## Ga$_{3}$SiCN$_{3}$ (Pm), neutral interstitial Si, supercell of 32 atoms
DSH results
calculated largest energy gap near the Fermi level: 1.815 eV
calculated ε(lowest unoccupied) − ε(highest occupied): 1.815 eV

## Mo$_{2}$WSe$_{6}$, neutral Se-on-Mo antisite (site 1 of 2) in a sheet, supercell of 27 atoms
WC results
IP: 4.81 eV

## Rb2CuAuCl6 (I4/mmm), (100) surface, 7.0 Å film
r2SCAN+D3(BJ) results
electron affinity χ: 5.25 eV

## Al$_{6}$Fe (Cmcm), substitutional Sb impurity at the Fe site, 1/4 substitution
r2SCAN results
remark: doubtful
substitution energy: 4.07 eV

## InPdPtY(110) surface (F$\bar{4}$3m), 7.1 Å thin film
HSEsol results
remark: doubtful: it includes the strain energy of another functional's geometry
surface energy: 1.23 J m⁻²

## Co$_{2}$MoTi$_{3}$Si$_{3}$ (Amm2)
r2SCAN+rVV10 results
ΔE$_{f}$: -0.72 eV atom⁻¹

## ZrLa$_{2}$O$_{5}$ (Cmcm), neutral La-site vacancy, supercell of 32 atoms
r2SCAN results
mean outward relaxation of the nearest neighbours around the defect: 0.439 Å
max. displacement of host atoms: 1.452 Å

## Hg$_{2}$CdSTe$_{2}$(100) surface (Imm2), 6.7 Å thin film
HSE06 results
calculated smallest valence-to-conduction band gap at the same k-point: 1.266 eV